First-principles data

an N vacancy near the Si3N4/polar-Al0.25Ga0.75N interfaces (2.3 Å into the amorphous Si3N4 from interface 2, the N face, (000-1), of Al0.25Ga0.75N against Si3N4, at a site bonded to 3 Si) was studied in DFT (r2SCAN) (remark: one site in one model; shallow levels aren't counted; includes a wider rearrangement of the stack; the defect moves or rebonds away from this site), where its most stable defect charge state with the Fermi energy at the valence-band maximum of Al0.25Ga0.75N equals 3 e and its charge state with the lowest formation energy for E_F at the CBM of Al0.25Ga0.75N equals -1 e.
an H interstitial defect near the Al2O3–Al0.25Ga0.75N(0001) interface (1.4 Å into the amorphous Al2O3 from interface 1, the Ga face, (0001), of Al0.25Ga0.75N against Al2O3, bonded to 1 H at charge +1, bonded to 1 Al + 1 Ga at charge -1) was studied in TASK (remark: one site in one model; shallow levels aren't counted; the defect moves or rebonds away from this site; its depth differs with its charge), where its most stable defect charge state with the Fermi energy at the valence-band maximum of Al0.25Ga0.75N equals 1 e and its charge state with the lowest formation energy for E_F at the CBM of Al0.25Ga0.75N equals -1 e.